Q: What does DD-PBE0 on HSE06 geometries give for substitutional zirconium on the aluminum site adjacent to substitutional zirconium on the aluminum site in α-aluminium oxide (space group R$\bar{3}$c) (charge -1, spin 1/2, about Ci symmetry, nucleus: O with 3 Al at 1.82 to 2.11 Å and 1 Zr at 2.15 Å, 2.15 Å from the atom with the most spin, mean of 2 alike)?
A: The isotropic ¹⁷O hyperfine coupling a is -2.86 MHz, the axial ¹⁷O hyperfine coupling b (A∥ = a + 2b) is -3.95 MHz, the quadrupole coupling eQVzz/h of ¹⁷O is 2.86 MHz and the net spin on the atom (in its Voronoi cell) is 0.045 electrons.

Task: estimate the r²SCAN on HSE06 geometries result for substitutional bismuth on the hafnium site in baddeleyite-type hafnium dioxide (charge 0, spin 1/2, about C1 symmetry, nucleus: O with 2 Hf at 2.06 to 2.07 Å and 1 Bi at 2.19 Å, 2.19 Å from the atom with the most spin) (remark: this charge is never the stable one; in a test radical the isotropic part was over 25% off the all-electron value).
Answer: isotropic ¹⁷O hyperfine coupling a -18.7 MHz and axial ¹⁷O hyperfine coupling b (A∥ = a + 2b) -13.2 MHz

Q: What does DD-PBE0 on HSE06 geometries give for substitutional carbon on the oxygen site adjacent to substitutional gallium on the zirconium site in baddeleyite (zirconium oxide) (charge +2, spin 1/2, on the O site with 3 Zr at a mean 2.09 Å, about C1 symmetry, nucleus: O with 1 C at 1.34 Å and 2 Zr at 2.10 to 2.40 Å, 1.34 Å from the atom with the most spin)?
A: The isotropic ¹⁷O hyperfine coupling a is -10.2 MHz, the axial ¹⁷O hyperfine coupling b (A∥ = a + 2b) is -19.1 MHz, the quadrupole coupling eQVzz/h of ¹⁷O is -7.33 MHz and the net spin on the atom (in its Voronoi cell) is 0.108 electrons.

Task: estimate the PBEsol on HSE06 geometries result for Y on Ge's site in alpha-quartz GeO2 (space group P3121) (charge +2, spin 3/2, about C1 symmetry, nucleus: O with 1 Ge at 1.79 Å, with the most spin) (remark: a lower, rearranged state exists; a state with opposed spins is lower; the ground state is unsure).
Answer: isotropic ¹⁷O hyperfine coupling a -6.85 MHz, axial ¹⁷O hyperfine coupling b (A∥ = a + 2b) -33.6 MHz, quadrupole coupling eQVzz/h of ¹⁷O -9.90 MHz and net spin on the atom (in its Voronoi cell) 1.016 electrons

Task: estimate the HSE06 result for Sr on Hf's site next to a vacancy of O in HfZrO4 (space group Pc) (polar orthorhombic phase, Hf and Zr in alternate (001) planes, charge -1, spin 1/2, on the O site with 2 Hf and 1 Zr at a mean 2.11 Å, about C1 symmetry, nucleus: O with 2 Hf at 2.12 to 2.24 Å and 2 Zr at 2.15 to 2.21 Å, 2.21 Å from the atom with the most spin).
Answer: isotropic ¹⁷O hyperfine coupling a -11.9 MHz, axial ¹⁷O hyperfine coupling b (A∥ = a + 2b) -1.51 MHz, quadrupole coupling eQVzz/h of ¹⁷O -1.21 MHz, field-gradient asymmetry η 0.26, net spin on the atom (in its Voronoi cell) 0.012 electrons and net s spin on the atom (in its PAW sphere) 0.001 electrons

Q: What does HSE06 give for substitutional calcium on the gallium site adjacent to substitutional hafnium on the gallium site in monoclinic gallia (charge +1, spin 1/2, on the Ga site with 6 O at a mean 2.00 Å and the Ga site with 6 O at a mean 2.00 Å, about C1 symmetry, nucleus: O with 3 Ga at 1.86 to 1.95 Å, 2.75 Å from the atom with the most spin)?
A: The isotropic ¹⁷O hyperfine coupling a is -8.83 MHz, the axial ¹⁷O hyperfine coupling b (A∥ = a + 2b) is -7.89 MHz, the quadrupole coupling eQVzz/h of ¹⁷O is 6.72 MHz, the field-gradient asymmetry η is 0.14, the net spin on the atom (in its Voronoi cell) is 0.042 electrons and the net s spin on the atom (in its PAW sphere) is 0.001 electrons.

Task: estimate the r²SCAN on HSE06 geometries result for substitutional nickel on the yttrium site in cubic yttrium(III) oxide (charge -2, spin 1/2, on the Y site with 6 O at a mean 2.28 Å, about C1 symmetry, nucleus: O with 1 Ni at 2.01 Å and 3 Y at 2.22 to 2.31 Å, 2.01 Å from the atom with the most spin) (remark: in a test radical the isotropic part was over 25% off the all-electron value).
Answer: isotropic ¹⁷O hyperfine coupling a -8.67 MHz and axial ¹⁷O hyperfine coupling b (A∥ = a + 2b) -3.55 MHz